1. cubic Ta2MoOs (space group No. 225): DFT (r2SCAN) G-modulus 144 GPa, E 369 GPa